PBEsol predicts that KGeO$_{6}$I (space group P312) has a shear modulus (Hill average) of 30.49 GPa, a Young's modulus (Hill average) of 78.00 GPa, an elastic constant C11 of 186.8 GPa, an elastic constant C12 of 82.20 GPa and an elastic constant C13 of 18.36 GPa.
PET-MAD-S 1.6 (machine-learned potential) predicts that Cs$_{4}$H$_{2}$FBr (space group Pmmm) has a shear modulus (Hill average) of 6.96 GPa, a Young's modulus (Hill average) of 17.71 GPa, a highest zone-centre vibration of the computed cell of 638.0 cm⁻¹, a Poisson's ratio (Hill average) of 0.273, a longitudinal speed of sound in a polycrystal of 2.472 km/s and a transverse speed of sound in a polycrystal of 1.382 km/s.
PET-MAD-S 1.6 (machine-learned potential) predicts that HfNb$_{2}$MoC$_{4}$ (space group C2/m) has a shear modulus (Hill average) of 157.7 GPa, a Young's modulus (Hill average) of 398.7 GPa, a Poisson's ratio (Hill average) of 0.264, a longitudinal speed of sound in a polycrystal of 7.243 km/s, a transverse speed of sound in a polycrystal of 4.099 km/s and an elastic Debye temperature of 605.8 K.
PET-OMat-S (machine-learned potential) predicts that NiAuSn6 (space group R-3) has a shear modulus (Hill average) of 16.49 GPa, a Young's modulus (Hill average) of 45.15 GPa, an elastic constant C11 of 88.63 GPa, an elastic constant C12 of 58.44 GPa, an elastic constant C13 of 44.28 GPa and an elastic constant C33 of 63.38 GPa.
SevenNet-l3i5 (machine-learned potential) predicts that Au4CuGa2 (space group Pbam) has a shear modulus (Hill average) of 11.37 GPa, a Young's modulus (Hill average) of 32.45 GPa, a Poisson's ratio (Hill average) of 0.427, a longitudinal speed of sound in a polycrystal of 2.554 km/s, a transverse speed of sound in a polycrystal of 0.912 km/s and an elastic Debye temperature of 119.5 K.
PBEsol predicts that NaLiTiF$_{6}$ (space group P312) has a shear modulus (Hill average) of 28.01 GPa, a Young's modulus (Hill average) of 71.48 GPa, a highest zone-centre vibration of the computed cell of 591.2 cm⁻¹, an energy of mixing from Li2TiF6 and Na2TiF6 in the P-31m structure of 15.10 meV/atom, a Poisson's ratio (Hill average) of 0.276 and a longitudinal speed of sound in a polycrystal of 5.427 km/s.
MACE-MPA-0 (machine-learned potential) gives ordered Ta$_{0.5}$Nb$_{0.5}$C (space group P4/nmm) a shear modulus (Hill average) of 197.0 GPa, a Young's modulus (Hill average) of 498.7 GPa, an elastic constant C11 of 606.6 GPa, an elastic constant C12 of 277.6 GPa, an elastic constant C13 of 181.1 GPa and an elastic constant C33 of 702.3 GPa.
MACE-MPA-0 (machine-learned potential) gives RbK2ReO4 (space group I-4) a shear modulus (Hill average) of 10.78 GPa, a Young's modulus (Hill average) of 28.61 GPa, an elastic constant C11 of 65.74 GPa, an elastic constant C12 of 16.67 GPa, an elastic constant C13 of 18.48 GPa and an elastic constant C33 of 28.37 GPa.
PET-OMat-S (machine-learned potential) predicts that MgCd$_{2}$HgTe$_{4}$ (space group R3m) has a shear modulus (Hill average) of 12.88 GPa, a Young's modulus (Hill average) of 34.30 GPa, an elastic constant C11 of 55.23 GPa, an elastic constant C12 of 25.60 GPa, an elastic constant C13 of 21.58 GPa and an elastic constant C33 of 57.69 GPa.
SevenNet-l3i5 (machine-learned potential) predicts that AgCuNiSn (space group Ama2) has a shear modulus (Hill average) of 21.26 GPa, a Young's modulus (Hill average) of 59.77 GPa, a Poisson's ratio (Hill average) of 0.406, a longitudinal speed of sound in a polycrystal of 3.796 km/s, a transverse speed of sound in a polycrystal of 1.514 km/s and an elastic Debye temperature of 204.3 K.
PET-MAD-S 1.6 (machine-learned potential) gives Ba$_{2}$InPbP (space group P2$_{1}$/m) a shear modulus (Hill average) of 13.98 GPa, a Young's modulus (Hill average) of 35.65 GPa, a Poisson's ratio (Hill average) of 0.275, a longitudinal speed of sound in a polycrystal of 2.858 km/s, a transverse speed of sound in a polycrystal of 1.592 km/s and an elastic Debye temperature of 157.3 K.
PBEsol gives CsClF2 (space group C2/m) a shear modulus (Hill average) of 3.01 GPa, a Young's modulus (Hill average) of 8.25 GPa, a Poisson's ratio (Hill average) of 0.369, a longitudinal speed of sound in a polycrystal of 2.187 km/s and a transverse speed of sound in a polycrystal of 0.995 km/s.